DFT results

Compound, Space group, Method, Remark, ΔE_mix vs. I4̄2d Al₂PSb and I4̄2d Ga₂PSb [meV atom⁻¹]
ordered Al₀.₇₅Ga₀.₂₅P₀.₅Sb₀.₅, C2, MS2, doubtful: it includes the strain energy of another functional's geometry, 1.738